Calculated properties

PtCl2(CO)2 adsorbed on Si-terminated PtSi(011) (axes b < a < c) precovered with 3.8 CH3 per nm², in-plane cell area 1.58 nm² | rev-vdW-DF2 (remark: the layer rearranges into a higher form than its reference, and a lower one may exist; an adsorbed state may be short-lived; it may split as it lands) | nearest-neighbour Pt_ads–Si_surf distance: 2.44 Å | shortest bond between an Pt atom of the adsorbate and an Pt atom of the surface: 2.78 Å | nearest-neighbour C_ads–Si_surf distance: 1.92 Å | nearest-neighbour Cl_ads–Pt_surf distance: 2.69 Å | max. Pt-C bond length (adsorbate): 2.08 Å | max. C-O bond length (adsorbate): 1.19 Å